Simulation summary

| compound | case | functional | remark | result |
|---|---|---|---|---|
| InGaZnO<sub>4</sub> (amorphous, low density, 5.53 g/cm³) | In atom (bonded to 5 O; 3.57 Å from the defect) at an O vacancy holding one H (charge -1; as H on metal; the missing O was bonded to 2 In and 1 Zn; nearest metals In at 2.0 Å, In at 2.1 Å, Zn at 2.7 Å, Zn at 3.5 Å and In at 3.6 Å) | r2SCAN | such values missed their lab check, which had only other elements; a learned potential made the glass; it may ionize in a larger cell; metals trap two of the electrons, and in HSE06 such forms are almost never as stable as charge +1; the sign means little, as η is near 1 | quadrupole coupling C_Q of ¹¹⁵In 383 MHz; field-gradient asymmetry η 0.93 |
| amorphous oxide with a metal composition of In:Ga:Zn = 10:1:1 | In atom (bonded to 6 O; 2.50 Å from the defect) at an O vacancy holding two H (charge +2; as one H on metal and a hydroxyl; the missing O was bonded to 4 In; nearest metals In at 2.1 Å, In at 2.2 Å, In at 2.3 Å, In at 2.3 Å and In at 3.4 Å) | HSE06 on r²SCAN geometries | such values missed their lab check, which had only other elements; a learned potential made the glass | quadrupole coupling C_Q of ¹¹⁵In -230 MHz |
| amorphous In-Zn-O with In:Zn = 5:1 | In atom (bonded to 5 O; 3.03 Å from the defect) at an O vacancy holding two H (charge +2; as one H on metal and a hydroxyl; the missing O was bonded to 4 In and 1 Zn; nearest metals Zn at 2.0 Å, In at 2.3 Å, In at 2.6 Å, In at 2.7 Å and In at 2.8 Å) | r2SCAN | such values missed their lab check, which had only other elements; a learned potential made the glass | quadrupole coupling C_Q of ¹¹⁵In 331 MHz; field-gradient asymmetry η 0.64 |